{"formula": "AlN(10-10), with one F on each top Al and one H on each top N", "case": "B atom (in BCl2; bonded to 2 Cl, and to F of the surface) of reacted BCl3 (split into BCl2F (with F from the slab, with no bond to the surface) and Cl (on Al)), adsorbed at a surface density of 1.08 × 10¹⁴ per cm²", "xc": "r2SCAN ΔSCF on r2SCAN+rVV10 geometries", "remark": "its lab check passed, but had no case like this; other products may be lower", "BE(B 1s) relative to E_vac of the surface prior to adsorption (single-line experimental calibration) [eV]": 200.27}